DFT results

| compound | space group | method | spectral reflectance R(λ) at 450 nm [%] | spectral reflectance R(λ) at 550 nm [%] | spectral reflectance R(λ) at 633 nm [%] | spectral reflectance R(λ) at 650 nm [%] |
|---|---|---|---|---|---|---|
| VCo3 | Pm-3m | r²SCAN | 67 | 66 | 67 | 67 |